{"formula": "cubic ZnMg₃O₄", "sg": "Pm3̄m", "xc": "PBEsol", "ΔH_mix relative to ZnO (Fm3̄m) and MgO (Fm3̄m) [meV atom⁻¹]": -6.710}
{"formula": "Mg5Zn3O8", "sg": "I4/mmm", "xc": "PBEsol+D3(BJ)", "ΔH_mix relative to ZnO (Fm3̄m) and MgO (Fm3̄m) [meV atom⁻¹]": -20.44}
{"formula": "tetragonal ZnMgO₂", "sg": "P4/mmm", "xc": "LDA (VWN)", "remark": "doubtful: it includes the strain energy of another functional's geometry", "ΔH_mix relative to ZnO (Fm3̄m) and MgO (Fm3̄m) [meV atom⁻¹]": -8.618}